Calculations on F2NbS2 (P-1) (at 4 GPa) with rVV10 yield a mean atomic volume of 15.6 Å^3/atom. Calculations on CoInNi2Pd (P3m1) with DFT (PBEsol) yield a net magnetic moment μ of 0.54 μB per atom.